DFT results

formula, space group, system, method, mean outward shift of the defect site's first shell of neighbours [Å], largest shift of a host atom [Å]
Hf3ZrC3N, Pmmm, "neutral C vacancy (next to 4 Hf and 2 Zr), 32-atom cell", GGA-PBE, 0.084, 0.092
1T-PtSe2, P-3m1, "neutral Se-on-Pt antisite, under +1.5% of biaxial strain in the (0001) plane, 27-atom cell", PBE+D3(BJ), 0.184, 0.184
In4TeSe2S, P3m1, "neutral point defect Te_Se (site 1 of 2), 32-atom host supercell", PBE+D3(BJ), 0.064, 0.066
Sc2ZnO4, R3m, "neutral point defect V_Sc (5-fold site), 28-atom host supercell", GGA-PBE, 0.223, 0.805